Simulation summary

We ran G0W0@r2SCAN on In1 Sb1 Te1 Zn1 (Cc) (start: r²SCAN, carriers: electrons) and found that its electron mass by G0W0, in the lightest direction is 0.07 mₑ, its electron mass by G0W0, in the heaviest direction is 0.08 mₑ, its assured density-of-states mass of the electrons by G0W0 is 0.07 mₑ, its complexity factor of the electrons by G0W0 is 0.9 and its assured complexity factor of the electrons by G0W0 is 0.9.
We ran G0W0@r2SCAN on Pd2HfS6 (P-3m1) (start: r²SCAN, carriers: electrons) and found that its electron mass by G0W0, in the lightest direction is 0.41 mₑ, its electron mass by G0W0, in the heaviest direction is 9.52 mₑ, its assured density-of-states mass of the electrons by G0W0 is 2.67 mₑ, its complexity factor of the electrons by G0W0 is 11.4 and its assured complexity factor of the electrons by G0W0 is 8.9.
We ran G0W0@r2SCAN on Ni6 S14 Zr7 (P3) (start: r²SCAN, carriers: electrons) and found that its electron mass by G0W0, in the lightest direction is 1.07 mₑ, its electron mass by G0W0, in the heaviest direction is 1.30 mₑ, its assured density-of-states mass of the electrons by G0W0 is 3.89 mₑ, its complexity factor of the electrons by G0W0 is 6.9 and its assured complexity factor of the electrons by G0W0 is 5.9.
When O8 Sn3 Ti1 (Pc) (start: r²SCAN, carriers: electrons) is calculated with G0W0@r2SCAN, the electron mass by G0W0, in the lightest direction is 0.23 mₑ, the electron mass by G0W0, in the heaviest direction is 5.32 mₑ, the assured density-of-states mass of the electrons by G0W0 is 0.49 mₑ, the complexity factor of the electrons by G0W0 is 1.5 and the assured complexity factor of the electrons by G0W0 is 1.5.
We ran G0W0@r2SCAN on Br3 Cd1 Cl3 Cs2 Pb1 (R3) (start: r²SCAN, carriers: both) and found that its electron mass by G0W0, in the lightest direction is 0.40 mₑ, its electron mass by G0W0, in the heaviest direction is 0.42 mₑ, its assured density-of-states mass of the electrons by G0W0 is 0.58 mₑ, its complexity factor of the electrons by G0W0 is 3, its assured complexity factor of the electrons by G0W0 is 1.5 and its hole mass by G0W0, in the lightest direction is 0.60 mₑ.